With DFT (r2SCAN), we obtain for the (C_S + H_i) complex in 2H-WS2 [#194] (2H polytype, at the measured lattice, charge -1) (remark: such values missed their lab check, which had only other elements) a S 2p ΔBE (initial state, defective minus perfect crystal, 4-atom average at 4.5 Å from the defect center) of -0.52 eV.